Computed values

Formula & System & Theory & Remark & log k (base 10, s⁻¹) referenced to the adsorbed state, T = 100 °C & log k (base 10, s⁻¹) referenced to the adsorbed state, T = 200 °C & log k (base 10, s⁻¹) referenced to the adsorbed state, T = 300 °C & log k (base 10, s⁻¹) referenced to the adsorbed state, T = 400 °C \\
\hline
adsorbate-free TiN(100) & reaction Ru(dmbd)(CO)3 → Ru(dmbd)(CO)2* + CO* (dissociative adsorption; dmbd = 2,3-dimethylbutadiene), in-plane supercell area 1.16 nm² & transition-state theory on rev-vdW-DF2//r2SCAN+rVV10 & r2SCAN+rVV10 missed its lab check on barriers & 4.1 & 6.1 & 7.4 & 8.3 \\
2×1-reconstructed Si(100) with each dimer atom terminated by one H & reaction Si-H* + Hf(NEtMe)4 → Si-NEtMe* + HfH(NEtMe)3 (ligand's swap with surface hydrogen), in-plane supercell area 1.18 nm² & transition-state theory on HSE06-D3(BJ)//r2SCAN+rVV10 & not checked against measurements; crowded by its periodic images; the products lie above the transition state & 0.1 & 2.8 & 4.5 & 5.7 \\